{"formula": "Ag12Sn2BiP", "sg": "No. 139", "xc": "MACE-MPA-0 (machine-learned potential)", "lowest zone-center optical phonon frequency (negative if imaginary) [1/cm]": 40.13}
{"formula": "Hf5Cr2N3", "sg": "No. 166", "xc": "PET-OMat-S (machine-learned potential)", "lowest zone-center optical phonon frequency (negative if imaginary) [1/cm]": 36.01}
{"formula": "Y2NiPdGe", "sg": "No. 44", "xc": "PET-OMat-S (machine-learned potential)", "lowest zone-center optical phonon frequency (negative if imaginary) [1/cm]": 82.64}
{"formula": "Sr2Cd3ZnGa4", "sg": "No. 115", "xc": "r2SCAN", "lowest zone-center optical phonon frequency (negative if imaginary) [1/cm]": 25.55}
{"formula": "RbTlSc2Te4", "sg": "No. 187", "xc": "PBEsol", "lowest zone-center optical phonon frequency (negative if imaginary) [1/cm]": 34.37}
{"formula": "CoPdSi2", "sg": "No. 99", "xc": "PBEsol", "lowest zone-center optical phonon frequency (negative if imaginary) [1/cm]": 159.7, "589 nm reflectivity [%]": 47.95, "refractive index n (λ = 589 nm)": 3.292, "optical extinction coefficient at a wavelength of 589 nm": 2.622, "refractive index n (λ = 193 nm)": 1.901, "optical extinction coefficient at a wavelength of 193 nm": 2.401}
{"formula": "BaCu4Se3", "sg": "Cmcm", "xc": "SevenNet-0 (machine-learned potential)", "lowest zone-center optical phonon frequency (negative if imaginary) [1/cm]": 39.15}
{"formula": "SrTl2Se2O8", "sg": "R-3m", "xc": "SevenNet-0 (machine-learned potential)", "lowest zone-center optical phonon frequency (negative if imaginary) [1/cm]": -57.58}
{"formula": "HfMn2Zn3", "sg": "No. 123", "xc": "HSE06", "remark": "not the ground state", "lowest zone-center optical phonon frequency (negative if imaginary) [1/cm]": 90.03}
{"formula": "ordered Hf0.5Ti0.5O2", "sg": "No. 113", "case": "+1% biaxial strain in the (001) plane", "xc": "PBEsol", "remark": "doubtful", "lowest zone-center optical phonon frequency (negative if imaginary) [1/cm]": 32.18}
{"formula": "Co2Cu4AgTi", "sg": "No. 25", "xc": "EAM (force field)", "lowest zone-center optical phonon frequency (negative if imaginary) [1/cm]": 60.19}
{"formula": "BaCuMnTe3", "sg": "No. 11", "xc": "SevenNet-0 (machine-learned potential)", "lowest zone-center optical phonon frequency (negative if imaginary) [1/cm]": 23.00}
{"formula": "PbAg2SnS4", "sg": "No. 23", "xc": "PET-OMAD-S (machine-learned potential)", "remark": "doubtful: it relaxed to a cell whose proportions differ from the given one's by over 8%", "lowest zone-center optical phonon frequency (negative if imaginary) [1/cm]": -41.16}
{"formula": "VNb7", "sg": "No. 123", "xc": "GFN1-xTB (tight binding)", "lowest zone-center optical phonon frequency (negative if imaginary) [1/cm]": 76.25}
{"formula": "WIrNi4", "sg": "No. 216", "xc": "MACE-MPA-0 (machine-learned potential)", "lowest zone-center optical phonon frequency (negative if imaginary) [1/cm]": 72.03}
{"formula": "Ag2AuAl", "sg": "No. 123", "xc": "AM05", "lowest zone-center optical phonon frequency (negative if imaginary) [1/cm]": 93.22}